compound	symmetry	system	theory	result
BaRhO6I	P312	-	r²SCAN+D3(BJ)	minimum optical phonon frequency ω_min at the Γ point (imaginary modes negative) 95.84 1/cm; orientationally averaged electronic relative permittivity εr,∞ 4.324; mean long-wavelength refractive index 2.079; Δn (ne − no) -0.429
Ca2PdO4	Cmmm	-	DFT-PBEsol	minimum optical phonon frequency ω_min at the Γ point (imaginary modes negative) 127.8 1/cm; orientationally averaged electronic relative permittivity εr,∞ 4.849; mean long-wavelength refractive index 2.202
BaTa2O6	P-31m	-	SevenNet-l3i5 (machine-learned potential)	minimum optical phonon frequency ω_min at the Γ point (imaginary modes negative) 47.00 1/cm
zinc-blende SiGe	F-43m	+3.6% axial strain in the [001] direction	PET-OMAD-S (machine-learned potential)	minimum optical phonon frequency ω_min at the Γ point (imaginary modes negative) 395.6 1/cm
Ag2Al2STeSe2	C2	under biaxial strain of -1% in the (001) plane	DFT-PBEsol	minimum optical phonon frequency ω_min at the Γ point (imaginary modes negative) 26.35 1/cm
zinc-blende InSb	F-43m	+3.6% uniaxial strain along [110]	PET-MAD-S 1.6 (machine-learned potential)	minimum optical phonon frequency ω_min at the Γ point (imaginary modes negative) 168.2 1/cm
SrCu2O2	I41/amd	+1% axial strain in the [001] direction	DFT-r2SCAN	minimum optical phonon frequency ω_min at the Γ point (imaginary modes negative) 56.97 1/cm; orientationally averaged electronic relative permittivity εr,∞ 5.535; mean long-wavelength refractive index 2.353; Δn (ne − no) -0.078
ZnCdGe2As4	I-4	-	DFT-r2SCAN	minimum optical phonon frequency ω_min at the Γ point (imaginary modes negative) 58.40 1/cm; orientation-averaged phonon thermal conductivity at room temperature 10.27 W/(m·K); phonon thermal conductivity κph in the plane normal to c at room temperature 10.30 W/(m·K); c-axis component of the lattice thermal conductivity tensor at room temperature 10.20 W/(m·K); Tr(κL)/3 at room temperature with zero isotopic mass variance 10.46 W/(m·K)
LuScCu2O2S2	P4mm	-	PBEsol+U+D3(BJ)-ATM	minimum optical phonon frequency ω_min at the Γ point (imaginary modes negative) 54.11 1/cm; orientationally averaged electronic relative permittivity εr,∞ 7.541; mean long-wavelength refractive index 2.746
BaTeF6	C2/m	-	DFT-r2SCAN	minimum optical phonon frequency ω_min at the Γ point (imaginary modes negative) -74.56 1/cm; orientationally averaged electronic relative permittivity εr,∞ 2.051; mean long-wavelength refractive index 1.432
AgScSnO4	I-4	-	r²SCAN+D3(BJ)	minimum optical phonon frequency ω_min at the Γ point (imaginary modes negative) 57.06 1/cm; orientationally averaged electronic relative permittivity εr,∞ 3.444; mean long-wavelength refractive index 1.856
BeGeAs2	I-42d	-	DFT-r2SCAN	minimum optical phonon frequency ω_min at the Γ point (imaginary modes negative) 106.2 1/cm; orientation-averaged phonon thermal conductivity at room temperature 44.74 W/(m·K); phonon thermal conductivity κph in the plane normal to c at room temperature 44.35 W/(m·K); c-axis component of the lattice thermal conductivity tensor at room temperature 45.51 W/(m·K); Tr(κL)/3 at room temperature with zero isotopic mass variance 47.50 W/(m·K)
HgMg2S2Te	P3m1	-	PET-MAD-S 1.6 (machine-learned potential)	minimum optical phonon frequency ω_min at the Γ point (imaginary modes negative) 19.70 1/cm
CaZrPbO5	P-1	+2.4% strain along the [100] axis, no transverse cell relaxation	DFT-r2SCAN	minimum optical phonon frequency ω_min at the Γ point (imaginary modes negative) 50.10 1/cm; orientationally averaged electronic relative permittivity εr,∞ 4.824; mean long-wavelength refractive index 2.196
Zr3NiN	Cmcm	-	DFT-HSE06	minimum optical phonon frequency ω_min at the Γ point (imaginary modes negative) 106.8 1/cm
TaNbWMo	I4/mmm	under biaxial strain of -1.5% in the (001) plane	DFT-HSE06	minimum optical phonon frequency ω_min at the Γ point (imaginary modes negative) 119.8 1/cm